YIr2In5 [Immm]
functional: r²SCAN
average interband ε₂ between 800 and 2500 nm: 34